At the optB88-vdW level, LaCu10In (Pmmm) shows a DOS within ~0.4 eV of E_F of 0.409 states/eV per atom.
According to DFT-r2SCAN, Ir_Co in Pt7Co (No. 225) (1 out of 4) (remark: doubtful) has a DOS within ~0.4 eV of E_F of 1.097 states/eV per atom, a spin polarization near the Fermi level of -13.68 % and a net magnetic moment of the simulation cell (spin only) of 17.13 μ_B.
At the DFT-PBEsol level, neutral H_i in GaZnAg6 (No. 123) (32 atoms/cell) shows a DOS within ~0.4 eV of E_F of 0.272 states/eV per atom.
At the MS0 level, BaSr5In2Ga2Sn4 (C2) shows a DOS within ~0.4 eV of E_F of 0.317 states/eV per atom.
According to DFT-HSE06, neutral B_i in Rh6Sc2B (No. 225) (36 atoms/cell) has a DOS within ~0.4 eV of E_F of 0.505 states/eV per atom.
According to DFT-PBEsol, Ge_Al (next to 8 Al and 4 V) in Al2V (No. 70) (1 out of 32) (remark: doubtful: it relaxed to a cell whose proportions differ from the given one's by over 8%) has a DOS within ~0.4 eV of E_F of 0.692 states/eV per atom.
According to DFT-HSE06, MoW5N6 (No. 156) has a DOS within ~0.4 eV of E_F of 0.536 states/eV per atom.
At the optPBE-vdW level, Co2Fe3Mn6Ge (No. 65) shows a DOS within ~0.4 eV of E_F of 1.033 states/eV per atom, a spin polarization near the Fermi level of 51.18 % and a highest spin moment of any atom of 2.392 μ_B.
At the MVS level, Ta2Hf3S2Se8 (No. 1) shows a DOS within ~0.4 eV of E_F of 0.270 states/eV per atom.
At the WC level, Ni_Au (site 2 of 2) in Au3Pd12Mo (No. 123) (1 out of 6) shows a DOS within ~0.4 eV of E_F of 1.173 states/eV per atom, a spin polarization near the Fermi level of -8.10 % and a highest spin moment of any atom of 0.758 μ_B.
According to mBEEF, Au_Pd in Ni3PdCa2As4 (No. 115) (1 out of 4) has a DOS within ~0.4 eV of E_F of 0.502 states/eV per atom.
At the GFN1-xTB (tight binding) level, Mo3TaSe8 (No. 6) (remark: doubtful: the average over energy may be far from the value at the Fermi level itself, and can even change the other way) shows a DOS within ~0.4 eV of E_F of 0.578 states/eV per atom.
According to r2SCAN-L, Nb2SSeTe2 (No. 156) (remark: doubtful: the cell's symmetry or starting geometry may have kept it from a lower structure) has a DOS within ~0.4 eV of E_F of 0.707 states/eV per atom.
At the DFT-PBEsol level, Sb_Mn (site 1 of 2) in Mn3CuMgO8 (No. 12) (1 out of 6) shows a DOS within ~0.4 eV of E_F of 0.273 states/eV per atom, a spin polarization near the Fermi level of 29.08 %, a net magnetic moment of the simulation cell (spin only) of 13.27 μ_B and a highest spin moment of any atom of 3.298 μ_B.
According to rVV10, Sn_As in AsP3 (No. 8) (1 out of 12) has a DOS within ~0.4 eV of E_F of 0.158 states/eV per atom.
At the OFR2 level, Ni_Pt in In2Pt3 (No. 194) (1 out of 24) shows a DOS within ~0.4 eV of E_F of 0.243 states/eV per atom.
According to r2SCAN+rVV10, Ni3Pd3FeMn (No. 99) has a DOS within ~0.4 eV of E_F of 0.558 states/eV per atom, a spin polarization near the Fermi level of -46.93 % and a highest spin moment of any atom of 4.057 μ_B.
According to DFT-r2SCAN, Bi2Ag5MgSe8 (No. 111) (middle pair) has a DOS within ~0.4 eV of E_F of 0.521 states/eV per atom and an E_int of the pair (< 0 for attraction) of -0.002 eV.
At the DFT-r2SCAN level, neutral V_Sn (next to 3 Ge and 1 Si) in Sn2GeSi9 (No. 156) (48 atoms/cell) shows a DOS within ~0.4 eV of E_F of 0.159 states/eV per atom.
At the DFT-HSE06 level, neutral V_P (next to 1 Nb and 5 Ta) in WNbTa4P6 (No. 44) (36 atoms/cell) shows a DOS within ~0.4 eV of E_F of 0.284 states/eV per atom.
According to DFT-PBEsol, Pt3PdLa6Ge4 (No. 5) has a DOS within ~0.4 eV of E_F of 0.863 states/eV per atom and a ΔH_mix relative to La3Pd2Ge2 (Immm) and La3Pt2Ge2 (Immm) of -0.101 meV per atom.
According to optB88-vdW, In2SiO (No. 43) (remark: doubtful: the average over energy may be far from the value at the Fermi level itself, and can even change the other way) has a DOS within ~0.4 eV of E_F of 0.148 states/eV per atom.
At the DFT-PBEsol level, Fe_Si in trichromium silicide (No. 223) (1 out of 8) shows a DOS within ~0.4 eV of E_F of 0.753 states/eV per atom, a spin polarization near the Fermi level of -3.41 %, a net magnetic moment of the simulation cell (spin only) of 1.923 μ_B and a highest spin moment of any atom of 1.419 μ_B.
According to DFT-r2SCAN, Nb substituting for Ti (next to 4 Bi and 8 Ti) in Ti7Bi (I4/mmm) (1 in 28) has a DOS within ~0.4 eV of E_F of 1.214 states/eV per atom.
According to DFT-PBEsol, a neutral Pt-on-Pd antisite (site 1 of 2) in CrPtPd6 (P4/mmm) (32-atom cell) has a DOS within ~0.4 eV of E_F of 1.351 states/eV per atom, a spin polarization near the Fermi level of 29.90 % and a highest spin moment of any atom of 2.657 μ_B.
According to r2SCAN+rVV10, La4Fe4Si3Ge5 (Cm) has a DOS within ~0.4 eV of E_F of 0.524 states/eV per atom.
According to DFT-r2SCAN, Mn substituting for Ni in Ni3In (Pm-3m) (8.33% Mn) has a DOS within ~0.4 eV of E_F of 0.691 states/eV per atom, a spin polarization near the Fermi level of -39.83 %, a net magnetic moment of the simulation cell (spin only) of 6.749 μ_B and a highest spin moment of any atom of 3.811 μ_B.
At the SCAN+rVV10 level, ordered Hf0.5Ti0.5Cr2 (No. 216) shows a DOS within ~0.4 eV of E_F of 0.670 states/eV per atom.
According to DFT-PBEsol, Sn2AuCo (No. 164) has a DOS within ~0.4 eV of E_F of 0.593 states/eV per atom.
At the DFT-r2SCAN level, WCrVMnO8 (No. 35) (remark: doubtful: the average over energy may be far from the value at the Fermi level itself, and can even change the other way) shows a DOS within ~0.4 eV of E_F of 0.233 states/eV per atom.
According to DFT-r2SCAN, Pd9Ta2Te (No. 123) has a DOS within ~0.4 eV of E_F of 0.415 states/eV per atom.
At the BEEF-vdW level, Zn2AuCu5Y8 (No. 139) shows a DOS within ~0.4 eV of E_F of 0.786 states/eV per atom.